Simulation summary

Formula  Space group  System  Functional  Remark  Result
TiIr2Zn  P4/mmm  -  SCAN+rVV10  -  calculated bandgap energy 0.00 eV
Cs2Be2PAs  P-6m2  -  vdW-DF-cx  -  calculated Eg^dir 0.736 eV
Al4 As2 Ga1 Sb3  I4̄m2  -  r2SCAN  -  stiffness matrix element C13 45.00 GPa; stiffness matrix element C33 95.15 GPa; stiffness matrix element C44 45.52 GPa; Poisson's ratio (Voigt–Reuss–Hill average) 0.254; estimated Vickers hardness (empirical correlation) 5.498 GPa; polycrystalline longitudinal sound velocity 5.069 km/s
Cu1 Pd2 Sn2  P3̄m1  at the lattice parameters of Pd₂AgSn₂  AM05  -  electronic density of states near the Fermi level (within about 0.2 eV) 0.304 states/eV per atom
Hf3 Rh4 Sb4 Ti1  P4̄3m  -  HSE06  -  calculated bandgap energy 1.50 eV
Fe1 Ni1 Zr4  I422  -  EAM (force field)  doubtful: it relaxed to a cell whose proportions differ from the given one's by over 8%  cell volume per atom 17.9 A^3/atom
Zn2PbGeP4  I-4  -  LDA  -  hole effective mass (harmonic mean over directions) 0.130 mₑ; G_VRH 46.30 GPa; E_VRH 116.2 GPa; highest zone-center phonon frequency of the computed cell 371.1 1/cm; ΔH_mix relative to ZnGeP₂ (I4̄2d) and ZnPbP₂ (I4̄2d) 9.143 meV/atom; Poisson's ratio (Voigt–Reuss–Hill average) 0.255
Cu3 N6 Ti1 Zr2  C2/m  -  PBEsol  -  calculated bandgap energy 0.00 eV